Simulation summary

r2SCAN meta-GGA predicts that a crystalline HfTl gate electrode on a-Al2O3, with 2 O/nm² at the interface (remark: a learned potential made the glass) has a work function of the parted electrode of 4.182 eV and a unrelaxed work of separation of 2.752 J/m².
r²SCAN with HSE06 band edges gives VZn3 on GaN(0001) (remark: this method failed its lab check) an electron barrier of 0.13 eV and a hole barrier of 3.03 eV.